DFT results

Au-Sn compound Au6Sn5 (space group C2/c, monoclinic)
functional: r²SCAN
theoretical density: 11.82 g cm⁻³
ΔE vs. competing phases: 63 meV per atom
cohesive energy: 3.40 eV atom⁻¹
density of states at the Fermi energy: 0.34 per eV per atom